First-principles data

| Compound | Space group | System | Functional | Result |
|---|---|---|---|---|
| Re4Cu3C | P-6m2 | - | r²SCAN | density 15.46 g/cm³; energy above competing phases 163 meV/atom; cohesive energy 6.05 eV/atom; states at Fermi level 0.48 per eV per atom |
| Ta4NiP | P4/nbm | no spin | r²SCAN+rVV10 | density 14.71 g/cm³; cohesive energy 7.62 eV/atom; states at Fermi level 0.642 per eV per atom |